HSE06 gives K2Pb2O3 (I213, cubic) a theoretical band-gap energy of 2.4 eV.
DD-r2SCANH with spin-orbit coupling predicts that Cu6Mg3Zn4Al4Se16 (P1, triclinic) has a theoretical band-gap energy of 2.1 eV.